Simulation summary

Pb3Ge3Si2 (Pmm2)
functional: DFT (PBEsol)
remark: without LO-TO splitting
top zone-centre optical mode: 336 cm⁻¹